Calculations on gaseous IrI2 (name: iridium diiodide) with ωB97X-D3(BJ) yield an energy of zero-point vibrations of 0.032 eV.